Simulation summary

r2SCAN meta-GGA gives hexagonal Y₃IrCu₂Al₃ (space group P6̄2m) a D_calc of 6.388 g/cm^3, a mean nearest-neighbor separation of 2.738 Å, an a of 7.145 Å, a lattice constant c of 3.922 Å and a mean distance d_avg of the 9 nearest atoms from the Cu site of 2.869 Å.
r2SCAN meta-GGA predicts that tetragonal Cs₄Sr₄P₂BiAs (space group I4mm) has a D_calc of 3.991 g/cm^3, a mean nearest-neighbor separation of 3.312 Å, an a of 7.783 Å, a lattice constant c of 16.87 Å, a mean interatomic distance between arsenic and its 4 nearest neighbouring atoms of 3.119 Å and a mean interatomic distance between bismuth and its 4 nearest neighbouring atoms of 3.360 Å.
r2SCAN meta-GGA predicts that LiCu3SSe (space group P3m1) has a D_calc of 4.156 g/cm^3, a mean nearest-neighbor separation of 2.340 Å, an a of 4.973 Å, a lattice constant c of 5.757 Å and a mean distance d_avg of the 6 nearest atoms from the Li site of 3.100 Å.
r2SCAN meta-GGA predicts that cubic TaNi₃ (space group Pm3̄n) has a D_calc of 12.08 g/cm^3, a mean nearest-neighbor separation of 2.374 Å, an a of 4.613 Å and a mean distance d_avg of the 12 nearest atoms from the Ta site of 2.579 Å.
Experiment gives CaMnF6 (R-3) a density of 3.07 g/cm³ (LiSbF6 type, powder, X-ray density). HSE06 hybrid DFT predicts that rhombohedral CaMnF₆ (space group R3̄) has a D_calc of 2.769 g/cm^3, a mean nearest-neighbor separation of 1.857 Å, a minimum first-shell distance around Ca of 2.265 Å and a first-shell Ca bond distance (max.) of 2.265 Å.
r2SCAN meta-GGA predicts that hexagonal LiCaBi (space group P6₃mc) has a D_calc of 4.378 g/cm^3, a mean nearest-neighbor separation of 2.991 Å, an a of 4.926 Å, a lattice constant c of 9.240 Å and a mean distance d_avg of the 10 nearest atoms from the Ca site of 3.478 Å.
DFT (PBEsol) gives orthorhombic Mn₅As (space group Cmmm) (remark: doubtful) a D_calc of 8.663 g/cm^3, a mean nearest-neighbor separation of 2.435 Å, an a of 3.623 Å, a lattice constant b of 10.24 Å, a lattice constant c of 3.614 Å and a mean distance d_avg of the 12 nearest atoms from the Mn site of 2.505 Å.
r2SCAN meta-GGA gives cubic TiPdNiIn (space group F4̄3m) a D_calc of 8.913 g/cm^3, a mean nearest-neighbor separation of 2.707 Å, an a of 6.251 Å and a mean distance d_avg of the 8 nearest atoms from the In site of 2.707 Å.